First-principles data

formula	case	functional	remark	result
a-In-Ga-O (cation ratio In:Ga = 1:2)	O atom (bonded to 1 In and 2 Ga; 3.00 Å from the defect) at interstitial H (charge -1; as H on metal; nearest metals Ga at 1.5 Å, In at 3.0 Å, In at 3.0 Å, Ga at 3.1 Å and Ga at 3.2 Å)	LAK on r²SCAN geometries	such values missed their lab check; a learned potential made the glass; usually not the lowest form at this charge	C_Q(¹⁷O) 4.89 MHz
am-InGaZnO4	O atom (bonded to 1 Ga and 2 Zn; to 1 In, 1 Ga and 2 Zn without the defect; 2.96 Å from the defect) at an O vacancy holding one H (charge +1; as H on metal; the missing O was bonded to 1 Ga and 2 Zn; nearest metals Ga at 1.7 Å, Zn at 2.2 Å, Zn at 2.3 Å, Ga at 3.2 Å and Ga at 3.4 Å)	HSE06 on r²SCAN geometries	such values missed their lab check; a learned potential made the glass; the sign means little, as η is near 1	C_Q(¹⁷O) 3.79 MHz
amorphous multicomponent oxide with In, Ga and Zn cations in a mole ratio of 3:1:2	O atom (bonded to 2 In and 1 Ga; to 1 In, 1 Ga and 2 Zn without the defect; 2.12 Å from the defect) at an O vacancy holding two H (charge +2; as one H on metal and a hydroxyl; the missing O was bonded to 1 In, 1 Ga and 2 Zn; nearest metals Zn at 1.7 Å, Ga at 2.0 Å, Zn at 2.1 Å, In at 3.0 Å and Ga at 3.4 Å)	LAK on r²SCAN geometries	such values missed their lab check; a learned potential made the glass; includes a lasting rearrangement of the glass	C_Q(¹⁷O) 4.90 MHz
amorphous multicomponent oxide with In, Ga and Zn cations in a mole ratio of 1:1:2	O atom (bonded to 1 Ga and 3 Zn; 2.87 Å from the defect) at an O vacancy (charge 0; the missing O was bonded to 2 Ga and 1 Zn; nearest metals Ga at 1.4 Å, Ga at 1.4 Å, Zn at 2.1 Å, In at 3.1 Å and Zn at 3.2 Å)	LAK on r²SCAN geometries	such values missed their lab check; a learned potential made the glass	C_Q(¹⁷O) -2.54 MHz
amorphous multicomponent oxide with In, Ga and Zn cations in a mole ratio of 1:3:6	O atom (bonded to 1 Ga and 3 Zn; 3.24 Å from the defect) at an O vacancy (charge +2; the missing O was bonded to 1 In and 3 Zn; nearest metals Zn at 2.2 Å, In at 2.4 Å, Zn at 2.8 Å, Ga at 3.0 Å and Zn at 3.0 Å)	r²SCAN	such values missed their lab check; a learned potential made the glass	C_Q(¹⁷O) 2.30 MHz; EFG asymmetry parameter η 0.79
a-In-Ga-O (cation ratio In:Ga = 1:5)	O atom (bonded to 3 Ga at 1.84 to 2.03 Å), sample 1, generated by quenching, no defect introduced	HSE06 on r²SCAN geometries	such values missed their lab check; a learned potential made the glass	C_Q(¹⁷O) 3.62 MHz
amorphous multicomponent oxide with In, Ga and Zn cations in a mole ratio of 2:1:1	O atom (bonded to 3 In and 1 Zn; 3.16 Å from the defect) at interstitial H (charge -1; as a hydroxyl; nearest metals In at 2.6 Å, In at 2.7 Å, Zn at 2.8 Å, Ga at 2.8 Å and Zn at 3.2 Å)	r²SCAN	such values missed their lab check; a learned potential made the glass; it may ionize in a larger cell; metals trap two of the electrons, and in HSE06 such forms are almost never as stable as charge +1	C_Q(¹⁷O) -1.24 MHz; EFG asymmetry parameter η 0.65
am-In2O3	O atom (bonded to 4 In; 3.45 Å from the defect) at an O vacancy (charge 0; the missing O was bonded to 3 In; nearest metals In at 1.8 Å, In at 1.8 Å, In at 2.5 Å, In at 3.4 Å and In at 3.7 Å)	LAK on r²SCAN geometries	such values missed their lab check; a learned potential made the glass; the sign means little, as η is near 1	C_Q(¹⁷O) -2.21 MHz
amorphous multicomponent oxide with In, Ga and Zn cations in a mole ratio of 1:3:2	O atom (bonded to 1 In, 2 Ga and 1 Zn at 1.91 to 2.34 Å), sample 4, generated by quenching, no defect introduced	r²SCAN with semicore states	such values missed their lab check; a learned potential made the glass; the sign means little, as η is near 1	C_Q(¹⁷O) -2.04 MHz
amorphous multicomponent oxide with In, Ga and Zn cations in a mole ratio of 10:1:1	O atom (bonded to 3 In; 3.00 Å from the defect) at an O vacancy (charge 0; the missing O was bonded to 3 In; nearest metals In at 1.8 Å, In at 2.3 Å, In at 2.3 Å, In at 3.1 Å and In at 3.6 Å)	r²SCAN	such values missed their lab check; a learned potential made the glass; it may ionize in a larger cell	C_Q(¹⁷O) 4.42 MHz; EFG asymmetry parameter η 0.55
amorphous multicomponent oxide with In, Ga and Zn cations in a mole ratio of 3:2:1	O atom (bonded to 4 In at 2.06 to 2.18 Å), sample 1, generated by quenching, no defect introduced	HSE06 on r²SCAN geometries	such values missed their lab check; a learned potential made the glass	C_Q(¹⁷O) -2.18 MHz
a-In-Zn-O (cation ratio In:Zn = 1:5)	O atom (bonded to 1 In and 3 Zn; 2.91 Å from the defect) at interstitial H (charge -1; as H on metal; nearest metals Zn at 1.6 Å, Zn at 1.7 Å, Zn at 2.4 Å, Zn at 2.6 Å and Zn at 3.1 Å)	LAK on r²SCAN geometries	such values missed their lab check; a learned potential made the glass; usually not the lowest form at this charge	C_Q(¹⁷O) -2.72 MHz